DFT results

Task: estimate the PBE0-D3(BJ)//ωB97X-D3(BJ) result for the gas-phase electron-impact dissociative ionization RuH(PF$_3$)$_4$ + e⁻ → H⁺ + Ru(PF$_3$)$_4$ + 2e⁻ (remark: not checked against measurements).
Answer: thermochemical threshold energy at 0 K 16.37 eV

Q: What does r²SCAN+rVV10 give for BuNH2 adsorbed on Si(100)-(2×1), with one OH and one H on each dimer, and every OH on the same side of the row (coverage 0.85 per nm², intact)?
A: The net Bader charge on the adsorbate is 0.07 e and the vacuum level shift on adsorption is -0.15 eV.

Task: estimate the HSE06 result for the $\mathrm{Sb_{N}}$ defect in β-Si$_3$N$_4$ (charge +1, spin 1/2, on the N site with 3 Si at a mean 1.74 Å, about Cs symmetry, nucleus: Si with 4 N at 1.70 to 1.84 Å, 4.99 Å from the atom with the most spin) (remark: this charge is never the stable one).
Answer: net spin on the atom (in its Voronoi cell) 0.005 electrons, net s spin on the atom (in its PAW sphere) 0.001 electrons, net p spin on the atom (in its PAW sphere) 0.002 electrons and net d spin on the atom (in its PAW sphere) 0.001 electrons

Q: What does r2SCAN give for a near-interface Si dangling bond backed by three Si, SiO$_2$ on Si(001), model 3 (0.8 Å into the Si from interface 2, total charge +1, reaction: Si-H + H on an anion → bare Si + H2) (remark: one path at one site in one model; the H2 is bound to the site; the same calculation in HSE06 missed its lab check)?
A: The energy of the transition state relative to the neutral dangling bond alone, H2 in the gas and a hole at the valence edge of Si is 0.62 eV and the energy of the final state relative to the neutral dangling bond alone, H2 in the gas and a hole at the valence edge of Si is 0.42 eV.

Task: estimate the rev-vdW-DF2 result for solid Zr(C4H9Se)2(C5H5)2 (C4H9Se has SMILES CC(C)(C)[Se-]) (molecular crystal, space group P41212, 4 formula units per primitive cell) (remark: this method missed its lab check on differences between like compounds).
Answer: change in zero-point energy on sublimation -4.5 kJ/mol

Task: estimate the RPBE-D3//r²SCAN+rVV10 result for AlCl3 adsorbed on hydroxylated monoclinic ZrO2(-111), with 2.3 terminal OH, 2.3 bridging OH and 2.3 H2O per nm² (coverage 0.75 per nm², intact) (remark: not checked against measurements; distant slab atoms move, so it may depend on the cell's size; counts from the monomer, though the vapour can be largely dimers; a bond of the surface opens).
Answer: adsorption energy (negative if bound) -2.68 eV

Task: estimate the r²SCAN+rVV10 result for wz-GaN with a cation-site B concentration of 16.7% ((0001) film at -2% biaxial strain, one quasi-random Ga40B8N48 cell) (remark: this method missed its lab check).
Answer: optical permittivity perpendicular to c 5.22 and optical permittivity along c 5.65

Task: estimate the HSE06 result for the $\mathrm{As_{Ga}}$ defect in gallium nitride GaN (charge +1, spin 1/2, about C3v symmetry, nucleus: N with 4 Ga at 1.93 to 1.95 Å, 3.05 Å from the atom with the most spin, mean of 3 alike) (remark: this charge is never the stable one).
Answer: net p spin on the atom (in its PAW sphere) 0.007 electrons

Task: estimate the PBE0-D3(BJ)//ωB97X-D3(BJ) result for gaseous Rh(allyl) (name: (allyl)rhodium) (remark: not checked against measurements; more diffuse functions might bind the anion more).
Answer: adiabatic electron affinity 0.27 eV and anion vertical detachment energy 0.25 eV

Q: What does r²SCAN on PBEsol geometries give for randomly distributed Al_Cu substitutional defects in CuAl intermetallic in C2/m (12.0 per 100 lattice sites, or 24% of the Cu sites)?
A: The rough share of the projected density of states at the Fermi level (on Al) is 39 % and the rough share of the projected density of states at the Fermi level (on Cu) is 61 %.

Task: estimate the HSE06 on r²SCAN geometries result for a hydroxyl's O at interstitial H (charge +1) in a-InGaZnO (In:Ga:Zn = 1:1:2) (remark: such values missed their lab check; a learned potential made the glass; some sites include a lasting rearrangement of the glass).
Answer: size of the quadrupole coupling C_Q of ¹⁷O (mean over 23 sites) 5.71 MHz, size of the quadrupole coupling C_Q of ¹⁷O (lowest of 23 sites) 2.65 MHz, size of the quadrupole coupling C_Q of ¹⁷O (highest of 23 sites) 7.83 MHz, scatter (1σ) of the size of the quadrupole coupling C_Q of ¹⁷O (over 23 sites) 1.24 MHz, size of the quadrupole coupling C_Q of ¹⁷O (mean over the 4 sites where it's bonded to 1 Ga and 1 Zn) 6.18 MHz and size of the quadrupole coupling C_Q of ¹⁷O (mean over the 5 sites where it's bonded to 2 In and 1 Zn) 5.27 MHz

Q: What does r²SCAN+rVV10//rev-vdW-DF2 give for SiI$_3$CH$_3$ adsorbate on Mo$_3$Si(110), Si-terminated (remark: the same calculation in rev-vdW-DF2 missed its lab check on binding energies)?
A: The harmonic free energy of adsorption at 10 Pa (200 °C) is -0.72 eV, the harmonic free energy of adsorption at 10 Pa (300 °C) is -0.45 eV and the harmonic free energy of adsorption at 10 Pa (400 °C) is -0.18 eV.